Computed values

Q: What does RPBE give for the (001) surface of Ti2AlSi3 (space group Amm2) (slab: large)?
A: The adsorption energy of H by RPBE is 0.35 eV.

Task: estimate the fully quasi-harmonic phonons in HSE06 (with r2SCAN's k-mesh correction) result for wurtzite CSi.
Answer: mean linear thermal expansion at 300 K in the full quasi-harmonic approximation by HSE06 2.2 10⁻⁶/K
Experiment gives CSi (phase not stated) a linear thermal expansion coefficient of 4 10⁻⁶/K (ceramic).

Task: estimate the DFT-r2SCAN result for BiCe8O24Th3 (space group No. 164) (remark: the magnetic order is undecided).
Answer: largest atomic moment 0.13 μB and magnetisation 0.02 T

Task: estimate the DFT-r2SCAN result for Al2PbS3 (space group No. 164).
Answer: bulk modulus 26 GPa